Simulation summary

## tetragonal Co2AlSi in P4/mmm
r2SCAN+rVV10 results
density of states within about 0.4 eV of the Fermi energy: 0.257 states/eV per atom
DOS spin polarization near E_F: 54.66 %
maximum site-projected spin moment: 0.728 μB
excess enthalpy over a mechanical mixture of Pm-3m CoSi and Pm-3m CoAl: -82.73 meV/atom

## tetragonal ordered Sn0.8Ge0.1Si0.1 in I-4
HSE06 results
density of states within about 0.4 eV of the Fermi energy: 0.026 states/eV per atom
highest Γ-point phonon frequency of the simulation cell: 330.9 1/cm
excess enthalpy over a mechanical mixture of I-4 Ge9Si and I-4 Sn9Si: 10.33 meV/atom

## tetragonal ordered La5Mg0.5Cd0.5 in I4/mmm
PBEsol+U+SOC results
density of states within about 0.4 eV of the Fermi energy: 1.344 states/eV per atom

## monoclinic Ba2CoIr3Cu2 in Pm
r2SCAN results
density of states within about 0.4 eV of the Fermi energy: 0.428 states/eV per atom
DOS spin polarization near E_F: -11.57 %
highest Γ-point phonon frequency of the simulation cell: 263.6 1/cm
maximum site-projected spin moment: 1.939 μB
excess enthalpy over a mechanical mixture of R3m BaIr2Cu and R3m BaCo2Cu: -61.34 meV/atom

## orthorhombic ScAlB4 in Pmmm
PBEsol results
density of states within about 0.4 eV of the Fermi energy: 0.212 states/eV per atom
G_H: 151.7 GPa
polycrystalline Young's modulus (Hill): 363.9 GPa
highest Γ-point phonon frequency of the simulation cell: 958.8 1/cm
excess enthalpy over a mechanical mixture of P6/mmm ScB2 and P6/mmm AlB2: -14.09 meV/atom
VRH Poisson's ratio: 0.200

## tetragonal Pt4NiHg in P4/mmm
GAM results
density of states within about 0.4 eV of the Fermi energy: 1.078 states/eV per atom
DOS spin polarization near E_F: -36.96 %
maximum site-projected spin moment: 0.933 μB

## NaTe in P63/mmc
LDA results
density of states within about 0.4 eV of the Fermi energy: 0.401 states/eV per atom

## monoclinic Pt2InF8 in C2/m, biaxial ε_∥ = +1%, (010) plane
HISS results
density of states within about 0.4 eV of the Fermi energy: 0.165 states/eV per atom